Calculated properties

## Ge2STe in P21/m, No. 11
HSE06 hybrid DFT results
atomic volume: 25 A^3/atom

## Ni6BSi2 in P31m, No. 157, neutral Ni vacancy (V_Ni) (13-fold site), 27-atom supercell
r2SCAN meta-GGA results
mean outward NN displacement Δr around the defect: -0.021 Å
maximum host-atom displacement: 0.156 Å

## Mn2CoIn in F-43m, No. 216, neutral In antisite on the Mn site (In_Mn) (next to 4 Co and 4 Mn), relative to the pure elements, supercell of 32 atoms
AM05 results
remark: doubtful: it includes the strain energy of another functional's geometry
defect formation energy: 0.8 eV

## La4CoTe2 in I4/mmm, No. 139
DFT (PBEsol) results
calculated band gap Eg: 0.0 eV

## Nb2CSi in P63/mmc, No. 194, vanadium on the Nb site, 1/16 substitution
DFT (PBEsol) results
DOS within ~0.4 eV of EF: 0.414 states/eV per atom

## MnSbS2Cl in Pnma, No. 62, (010) surface, film thickness 7.5 Å
DFT (PBEsol) results
remark: not the ground state
magnetization M: 1.0 μB/atom

## MgLa3AlS7 in P63, No. 173, Cl on the S site (Cl_S) (site 3 of 3), 1/14 substitution
r2SCAN+rVV10 results
remark: doubtful
net spin magnetic moment per cell: 0.325 μB
largest local magnetic moment (spin contribution): 0.031 μB

## TaMoAs4 in Cm, No. 8, Nb on the Ta site (Nb_Ta), 1/6 substitution
DFT-LDA results
DOS within ~0.4 eV of EF: 0.442 states/eV per atom